Computed values

According to PBE0-D3(BJ) on r2SCAN+rVV10 geometries, the reaction Ga-O + H2O → Ga-OH + H-O of one molecule with one Ga-O bond in InGaZnO4 (amorphous) (at one 2.13 Å bond picked for a low transition state, with the attacked Ga bonded to 5 O, and the leaving O to 2 Zn, 1 In and 1 Ga at angles of 93°, 121° and 129° to the bond) (remark: a learned potential made the glass) has a calculated zone-center band gap of the bare supercell before adding the molecule of 3.42 eV.
At the PBE0-D3(BJ) on r2SCAN+rVV10 geometries level, the reaction Zn-O + HF → Zn-F + H-O of one molecule with one Zn-O bond in amorphous ZnSnO3 (at one 2 Å bond picked for a low transition state and for a low product, with the attacked Zn bonded to 4 O, and the leaving O to 1 Zn and 2 Sn at angles of 102° and 117° to the bond) (remark: a learned potential made the glass; the molecule falls apart with no barrier; the attacked bond doesn't fully break) shows a calculated Γ-point band gap of the product supercell of 3.31 eV.